When LaScCr$_2$O$_6$ (space group R3) (under an applied pressure of 5 GPa) is calculated with r²SCAN, the magnetic moment is 0.00 μB/atom.
When PtNi5 (space group Cmmm) is calculated with GGA-PBE, the magnetic moment is 0.60 μB/atom.